GGA-PBE predicts that V3Na2O6 (C2/m) has a total magnetic moment per atom of 0.09 Bohr magnetons per atom. r2SCAN+rVV10 gives InK3P2 (Ibam) a total magnetic moment per atom of 0.00 Bohr magnetons per atom. GGA-PBE predicts that Rh2LiSi2 (I4/mmm) has a total magnetic moment per atom of 0.00 Bohr magnetons per atom. r2SCANh predicts that SnHf2O6 (Pbcn) has a total magnetic moment per atom of 0.00 Bohr magnetons per atom. r²SCAN predicts that Ac2BiO3Br3 (P21/m) has a total magnetic moment per atom of 0.00 Bohr magnetons per atom. r²SCAN predicts that NaAcO2 (C2/c) has a total magnetic moment per atom of 0.00 Bohr magnetons per atom. r²SCAN predicts that LiNiMn2O6 (C2/m) has a total magnetic moment per atom of 0.00 Bohr magnetons per atom. r2SCAN+rVV10 gives LaPBr (C2/m) a total magnetic moment per atom of 0.00 Bohr magnetons per atom. r2SCAN+rVV10 predicts that CsTl2Br3 (P-3m1) has a total magnetic moment per atom of 0.00 Bohr magnetons per atom. r²SCAN predicts that K2CsBO3 (Pmmn) has a total magnetic moment per atom of 0.00 Bohr magnetons per atom. r2SCAN+rVV10 predicts that Hg2GeS4 (I-4) has a total magnetic moment per atom of 0.00 Bohr magnetons per atom. GGA-PBE gives NiTaP (P-62m) a total magnetic moment per atom of 0.00 Bohr magnetons per atom. r2SCAN+U predicts that Na3Co5F16 (P-1) has a total magnetic moment per atom of 0.50 Bohr magnetons per atom. r2SCAN+rVV10 gives OsCoFe2 (Fm-3m) a total magnetic moment per atom of 2.22 Bohr magnetons per atom. r2SCAN+rVV10 gives Tl2InBr3 (Amm2) a total magnetic moment per atom of 0.00 Bohr magnetons per atom. r²SCAN predicts that V2La2As2O3 (I4/mmm) has a total magnetic moment per atom of 0.00 Bohr magnetons per atom. r2SCAN+U gives MnCa4O5 (I4/mmm) a total magnetic moment per atom of 0.00 Bohr magnetons per atom. GGA-PBE gives Rb3SrCa2Bi3 (Pmmn) a total magnetic moment per atom of 0.00 Bohr magnetons per atom. r2SCAN+rVV10 predicts that ArOs2O6 (Fd-3m) has a total magnetic moment per atom of 0.00 Bohr magnetons per atom. LDA predicts that Sn12Rh4La (Im-3) has a total magnetic moment per atom of 0.00 Bohr magnetons per atom. HSE06 predicts that magnesium thioindate (R-3m) has a total magnetic moment per atom of 0.00 Bohr magnetons per atom. r2SCAN+U gives ZnMnTi2O6 (R3) a total magnetic moment per atom of 0.00 Bohr magnetons per atom. r²SCAN gives CuPbF4 (I4/mcm) a total magnetic moment per atom of 0.00 Bohr magnetons per atom. r²SCAN predicts that YGd2S4 (P4/mmm) has a total magnetic moment per atom of 0.00 Bohr magnetons per atom.